Computed values

[harmonic transition-state theory on RPBE//rev-vdW-DF2] reaction chain-C6* → 2 CCC* on Al/Co-terminated CoAl(110), chain-C6: a chain of bare carbon atoms: log10 k_fwd (s⁻¹) at 200 °C = -6.5, log10 k_fwd (s⁻¹) at 300 °C = -3.3, log10 k_fwd (s⁻¹) at 400 °C = -1.1
[harmonic transition-state theory on r2SCAN+rVV10//rev-vdW-DF2] O-transfer step from adsorbed MoO(C6H6) to the Mo(110) surface, MoO(C6H6)* → Mo(C6H6)* + O* (remark: the same calculation in rev-vdW-DF2 missed its lab check on barriers; the saddle has no imaginary mode on a rigid slab; the barrier may be too low, as DFT didn't follow the whole path): log10 k_fwd (s⁻¹) at 200 °C = 3.3, log10 k_fwd (s⁻¹) at 300 °C = 5.0, log10 k_fwd (s⁻¹) at 400 °C = 6.2, log₁₀(k_−1/s⁻¹), reverse step, per site with θ = 1 for each reacting adsorbate, T = 300 °C = 3.7
[harmonic transition-state theory on optB88-vdW//rev-vdW-DF2] reaction Al(N(CH3)2)2(Cp)* → Al(N(CH3)2)(Cp)* + N(CH3)2* on Al-terminated γ-TiAl(110) (remark: the same calculation in rev-vdW-DF2 missed its lab check on barriers): log10 k_fwd (s⁻¹) at 200 °C = 9.2, log10 k_fwd (s⁻¹) at 300 °C = 9.9, log10 k_fwd (s⁻¹) at 400 °C = 10.4, log₁₀(k_−1/s⁻¹), reverse step, per site with θ = 1 for each reacting adsorbate, T = 300 °C = 6.1, log10 of the fraction of gas-phase collisions with the surface that lead to reaction at 300 °C = 0.0
[harmonic transition-state theory on RPBE//rev-vdW-DF2] NbI5* + Si* → NbI4* + SiI* on Si-terminated NbSi2(10-12) (remark: only an estimate, as no saddle converged): log10 of the site-normalized forward rate constant in s⁻¹ at unit coverages, 200 °C = 3.9, log10 of the site-normalized forward rate constant in s⁻¹ at unit coverages, 300 °C = 5.5, log10 of the site-normalized forward rate constant in s⁻¹ at unit coverages, 400 °C = 6.5
[harmonic transition-state theory on r2SCAN+rVV10//rev-vdW-DF2] the reaction Al(CH3)2* + RhF6* → Al(CH3)2F* + RhF5* on Rh(111) (remark: the same calculation in rev-vdW-DF2 missed its lab check on barriers; the energy of spin polarization is rev-vdW-DF2's; the saddle is only one stage's, and another may be higher; a lower minimum lies just before the saddle; DFT didn't follow the whole path; the slab's lower magnetic state isn't used): log10 of the site-normalized forward rate constant in s⁻¹ at unit coverages, 200 °C = 13.0, log10 of the site-normalized forward rate constant in s⁻¹ at unit coverages, 300 °C = 13.1, log10 of the site-normalized forward rate constant in s⁻¹ at unit coverages, 400 °C = 13.1
[harmonic transition-state theory on r2SCAN+rVV10//rev-vdW-DF2] CHOH(ads) → CH(ads) + OH(ads) on ZrSi2(021) (Si termination, axis order c < a < b) (remark: the same calculation in rev-vdW-DF2 missed its lab check on barriers): log10 k_fwd (s⁻¹) at 200 °C = 3.2, log10 k_fwd (s⁻¹) at 300 °C = 5.0, log10 k_fwd (s⁻¹) at 400 °C = 6.3, log₁₀(k_−1/s⁻¹), reverse step, per site with θ = 1 for each reacting adsorbate, T = 300 °C = -15.3
[harmonic transition-state theory on r2SCAN+rVV10//rev-vdW-DF2] H-transfer step from adsorbed C2H5 to the Ru(0001) surface, C2H5* → C2H4* + H* (remark: the same calculation in rev-vdW-DF2 missed its lab check on barriers): log10 k_fwd (s⁻¹) at 200 °C = 12.0, log10 k_fwd (s⁻¹) at 300 °C = 12.1, log10 k_fwd (s⁻¹) at 400 °C = 12.2, log₁₀(k_−1/s⁻¹), reverse step, per site with θ = 1 for each reacting adsorbate, T = 300 °C = 6.8
[harmonic transition-state theory on RPBE//rev-vdW-DF2] reaction Al(EtCp)Cl2* → AlCl2* + (EtCp)* on Al/Ir-terminated IrAl(110): log10 k_fwd (s⁻¹) at 200 °C = 7.8, log10 k_fwd (s⁻¹) at 300 °C = 8.9, log10 k_fwd (s⁻¹) at 400 °C = 9.7, log₁₀(k_−1/s⁻¹), reverse step, per site with θ = 1 for each reacting adsorbate, T = 300 °C = 4.9, log10 of the fraction of gas-phase collisions with the surface that lead to reaction at 300 °C = -1.1
[harmonic transition-state theory on r2SCAN+rVV10//rev-vdW-DF2] H-transfer step from adsorbed CH3CH2CH2CH3 to the W(110) surface, CH3CH2CH2CH3* → CH3CH2CH2CH2* + H* (remark: the same calculation in rev-vdW-DF2 missed its lab check on barriers): log10 k_fwd (s⁻¹) at 200 °C = 6.8, log10 k_fwd (s⁻¹) at 300 °C = 7.8, log10 k_fwd (s⁻¹) at 400 °C = 8.4, log₁₀(k_−1/s⁻¹), reverse step, per site with θ = 1 for each reacting adsorbate, T = 300 °C = -1.6, log10 of the fraction of gas-phase collisions with the surface that lead to reaction at 300 °C = -2.9
[harmonic transition-state theory on rev-vdW-DF2] CHOH* → CH* + OH* on Ir(111) (remark: this method missed its lab check on barriers): log10 k_fwd (s⁻¹) at 200 °C = 6.5, log10 k_fwd (s⁻¹) at 300 °C = 7.5, log10 k_fwd (s⁻¹) at 400 °C = 8.2, log₁₀(k_−1/s⁻¹), reverse step, per site with θ = 1 for each reacting adsorbate, T = 300 °C = 5.0
[harmonic transition-state theory on r2SCAN+rVV10//rev-vdW-DF2] SiCl3OC(CH3)(CHC(CH3)(O))(a) → SiCl2OC(CH3)(CHC(CH3)(O))(a) + Cl(a) on NiSi (111) with Ni/Si termination (remark: the same calculation in rev-vdW-DF2 missed its lab check on barriers; a lower, chelated state may have been missed; the saddle is mainly another motion than the bond's breaking): log10 k_fwd (s⁻¹) at 200 °C = 2.6, log10 k_fwd (s⁻¹) at 300 °C = 4.2, log10 k_fwd (s⁻¹) at 400 °C = 5.4
[harmonic transition-state theory on rev-vdW-DF2] reaction CHNH2* → NH2* + CH* on Mo/Si-terminated tetragonal MoSi2(110) (remark: this method missed its lab check on barriers): log10 k_fwd (s⁻¹) at 200 °C = 8.6, log10 k_fwd (s⁻¹) at 300 °C = 9.5, log10 k_fwd (s⁻¹) at 400 °C = 10.1, log₁₀(k_−1/s⁻¹), reverse step, per site with θ = 1 for each reacting adsorbate, T = 300 °C = -3.3
[harmonic transition-state theory on RPBE//rev-vdW-DF2] SiClN(CH3)2* dissociation to N(CH3)2* + SiCl* on Si-terminated WSi2(112) (tetragonal phase): log10 k_fwd (s⁻¹) at 200 °C = 12.8, log10 k_fwd (s⁻¹) at 300 °C = 12.9, log10 k_fwd (s⁻¹) at 400 °C = 12.9, log₁₀(k_−1/s⁻¹), reverse step, per site with θ = 1 for each reacting adsorbate, T = 300 °C = 8.4
[harmonic transition-state theory on r2SCAN+rVV10//rev-vdW-DF2] N-transfer step from adsorbed HCN to the Cu(111) surface, HCN* → CH* + N* (remark: the same calculation in rev-vdW-DF2 missed its lab check on barriers): log10 k_fwd (s⁻¹) at 200 °C = -11.3, log10 k_fwd (s⁻¹) at 300 °C = -7.5, log10 k_fwd (s⁻¹) at 400 °C = -4.8, log₁₀(k_−1/s⁻¹), reverse step, per site with θ = 1 for each reacting adsorbate, T = 300 °C = 7.1, log10 of the fraction of gas-phase collisions with the surface that lead to reaction at 300 °C = -18.1
[harmonic transition-state theory on optB88-vdW//rev-vdW-DF2] Al(C2H5)3Cl* + Cu* → Al(C2H5)2Cl* + Cu(C2H5)* on Al-terminated θ-CuAl2(001) (remark: the same calculation in rev-vdW-DF2 missed its lab check on barriers; the surface itself rearranges; the path may rise further; only an estimate, as no saddle converged): log10 of the site-normalized forward rate constant in s⁻¹ at unit coverages, 200 °C = 7.8, log10 of the site-normalized forward rate constant in s⁻¹ at unit coverages, 300 °C = 8.6, log10 of the site-normalized forward rate constant in s⁻¹ at unit coverages, 400 °C = 9.2
[harmonic transition-state theory on optB88-vdW//rev-vdW-DF2] formation of N(CH3)2* and H* from HN(CH3)2* on the Mo/N-terminated β-Mo2N(001) slab (remark: the same calculation in rev-vdW-DF2 missed its lab check on barriers): log10 k_fwd (s⁻¹) at 200 °C = 4.2, log10 k_fwd (s⁻¹) at 300 °C = 5.8, log10 k_fwd (s⁻¹) at 400 °C = 6.9, log₁₀(k_−1/s⁻¹), reverse step, per site with θ = 1 for each reacting adsorbate, T = 300 °C = 4.1, log10 of the fraction of gas-phase collisions with the surface that lead to reaction at 300 °C = 0.0
[harmonic transition-state theory on rev-vdW-DF2] the reaction Ti(NH3)F* → TiF* + NH3* on N/Ti-terminated TiN(100) (remark: this method missed its lab check on barriers): log10 k_fwd (s⁻¹) at 200 °C = 6.8, log10 k_fwd (s⁻¹) at 300 °C = 7.9, log10 k_fwd (s⁻¹) at 400 °C = 8.7
[harmonic transition-state theory on rev-vdW-DF2] dissociation of adsorbed N(CH3)3 into CH3N(CH2)CH3* and H* on Al-terminated RuAl(100) (remark: this method missed its lab check on barriers): log10 k_fwd (s⁻¹) at 200 °C = -0.6, log10 k_fwd (s⁻¹) at 300 °C = 1.7, log10 k_fwd (s⁻¹) at 400 °C = 3.3, log₁₀(k_−1/s⁻¹), reverse step, per site with θ = 1 for each reacting adsorbate, T = 300 °C = 0.3, log10 of the fraction of gas-phase collisions with the surface that lead to reaction at 300 °C = -7.1
[harmonic transition-state theory on optB88-vdW//rev-vdW-DF2] CH3N(C)CH2CCH* → CH3N(C)CH2C* + CH* on Ni(111) (remark: the same calculation in rev-vdW-DF2 missed its lab check on barriers): log10 k_fwd (s⁻¹) at 200 °C = 0.9, log10 k_fwd (s⁻¹) at 300 °C = 3.0, log10 k_fwd (s⁻¹) at 400 °C = 4.5, log₁₀(k_−1/s⁻¹), reverse step, per site with θ = 1 for each reacting adsorbate, T = 300 °C = 6.2
[harmonic transition-state theory on r2SCAN+rVV10//rev-vdW-DF2] surface step Si2H6(ads) → SiH3SiH2(ads) + H(ads) on CsCl-structured RuSi(110) with mixed Ru/Si termination (remark: the same calculation in rev-vdW-DF2 missed its lab check on barriers; an adsorbate has partly split; it probably has a faster way to split): log10 k_fwd (s⁻¹) at 200 °C = 8.4, log10 k_fwd (s⁻¹) at 300 °C = 9.4, log10 k_fwd (s⁻¹) at 400 °C = 10.2
[harmonic transition-state theory on optB88-vdW//rev-vdW-DF2] reaction Hacac* → acac* + H* on Co/Si-terminated CoSi(100), Hacac: acetylacetone (enol), acac: acetylacetonate (remark: the same calculation in rev-vdW-DF2 missed its lab check on barriers): log10 k_fwd (s⁻¹) at 200 °C = 8.0, log10 k_fwd (s⁻¹) at 300 °C = 8.9, log10 k_fwd (s⁻¹) at 400 °C = 9.6, log₁₀(k_−1/s⁻¹), reverse step, per site with θ = 1 for each reacting adsorbate, T = 300 °C = 5.2, log10 of the fraction of gas-phase collisions with the surface that lead to reaction at 300 °C = 0.0
[harmonic transition-state theory on r2SCAN+rVV10//rev-vdW-DF2] Ta(NH)F* dissociation to TaNF* + H* over ε-TaN(10-11) with N termination (remark: the same calculation in rev-vdW-DF2 missed its lab check on barriers): log10 k_fwd (s⁻¹) at 200 °C = 5.9, log10 k_fwd (s⁻¹) at 300 °C = 7.1, log10 k_fwd (s⁻¹) at 400 °C = 8.0, log₁₀(k_−1/s⁻¹), reverse step, per site with θ = 1 for each reacting adsorbate, T = 300 °C = -0.1
[harmonic transition-state theory on RPBE//rev-vdW-DF2] reaction Ti(cyclo[CCHCHCHCH])Cl3* → TiCl3* + cyclo[CCHCHCHCH]* on Si-terminated C54-TiSi2(111): log10 k_fwd (s⁻¹) at 200 °C = -3.6, log10 k_fwd (s⁻¹) at 300 °C = -0.7, log10 k_fwd (s⁻¹) at 400 °C = 1.3
[harmonic transition-state theory on RPBE//rev-vdW-DF2] elementary step Si2_ads → 2 Si_ads at the Al-terminated Al3Ti(110) surface: log10 k_fwd (s⁻¹) at 200 °C = 10.2, log10 k_fwd (s⁻¹) at 300 °C = 10.7, log10 k_fwd (s⁻¹) at 400 °C = 11.0, log₁₀(k_−1/s⁻¹), reverse step, per site with θ = 1 for each reacting adsorbate, T = 300 °C = 7.9